Simulation summary

Calculations on a C atom (bonded to 3 H and N; C-N 1.45 Å; one of 3 alike) of intact adsorbed Hf(NEtMe)4 on dried amorphous SiO$_{2}$ substrate with exposed, strained silicon sites and 1.4 × 10¹⁴ free OH groups per cm² (surface coverage 0.69 nm⁻²) with HSE06 ΔSCF on r²SCAN+rVV10 geometries (remark: its lab check passed, but had no case like this; one small patch, and a learned potential made the glass; the surface is metastable, as it has a lower form; at best metastable, as a reacted form is lower) yield a core-level C 1s binding energy (from the vacuum level of the adsorbate-free surface, calibrated to one measured line) of 291.13 eV. Calculations on a C atom (bonded to O and Ru, and to 3 Ru of the surface; one of 2 alike) of intact adsorbed RuCpEt(CO)2 on adsorbate-free Ru (0001) facet (surface coverage 0.99 nm⁻²) with PBEsol ΔSCF on r²SCAN+rVV10 geometries (remark: its lab check passed, but had no case like this; at best metastable, as a reacted form is lower) yield a core-level C 1s binding energy (from the Fermi level, calibrated to one measured line) of 285.52 eV. Calculations on a C atom (in C4H10Al; bonded to 3 H and C; 3.9 Å above the adsorbate-free surface's top heavy atom) of reacted AlEt3 (split into C4H10Al (on Mo) and C2H5 (on Mo)) on adsorbate-free Mo (110) facet (surface coverage 0.89 nm⁻²) with r²SCAN ΔSCF on r²SCAN+rVV10 geometries (remark: its lab check passed, but had no case like this; other products may be lower) yield a core-level C 1s binding energy (from the Fermi level, calibrated to one measured line) of 284.47 eV. With PBEsol ΔSCF on r²SCAN+rVV10 geometries, we obtain for a C atom (bonded to 3 H and O) of intact adsorbed SiMe3(OMe) on amorphous HfO$_{2}$ surface with OH at an areal density of 6.7 nm⁻² (surface coverage 0.84 nm⁻²) (remark: its lab check passed, but had no case like this; one small patch, and a learned potential made the glass) a core-level C 1s binding energy (from the vacuum level of the adsorbate-free surface, calibrated to one measured line) of 291.00 eV.